Calculated properties

[PBEsol] ErZrCo2 (P4/mmm) (remark: doubtful): shortest interatomic distance involving Co = 2.673 Å
[r2SCAN] SrPd5Ga2 (Immm): maximum distance from Sr to its first-shell neighbors = 3.987 Å
[rev-vdW-DF2] MoHgF6 (Fm-3m, no. 225): strong-absorption edge at α = 10 × 10⁴ cm⁻¹ = 4.454 eV, reflectance (589 nm) = 5.210 %, index of refraction n for 589 nm light = 1.591, optical extinction coefficient at a wavelength of 589 nm = 0.000, index of refraction n for 193 nm light = 0.743, optical extinction coefficient at a wavelength of 193 nm = 0.793
[PET-OMat-S (machine-learned potential)] SnPbSTe (I-4m2, no. 119) (remark: without LO-TO splitting): maximum zone-center phonon frequency (no LO-TO splitting) = 188 1/cm